When Al$_5$AgTi$_4$ in P4/mmm is calculated with vdW-DF3-opt1, the density of states within about 0.4 eV of the Fermi level is 0.745 states/eV per atom.
When Ti2MoWAg6Al6 in Fmmm, no. 69 is calculated with AM05, the density of states within about 0.4 eV of the Fermi level is 0.707 states/eV per atom.
When NbTaHfC$_3$ in P4mm is calculated with MS-PBEl, the density of states within about 0.4 eV of the Fermi level is 0.293 states/eV per atom.
When TiMoS4 in P-6m2 is calculated with optB86b-vdW (remark: doubtful: the average over energy may be far from the value at the Fermi level itself, and can even change the other way), the density of states within about 0.4 eV of the Fermi level is 0.286 states/eV per atom.